Computed values

Task: estimate the r²SCAN result for NiZn<sub>8</sub> in I4/mmm, tetragonal.
Answer: maximum ρλ over the transport axes 11.0 ×10⁻¹⁶ Ω m²

Q: What does r²SCAN give for RuCuGa<sub>2</sub> in P4/mmm, tetragonal?
A: The maximum ρλ over the transport axes is 16.0 ×10⁻¹⁶ Ω m².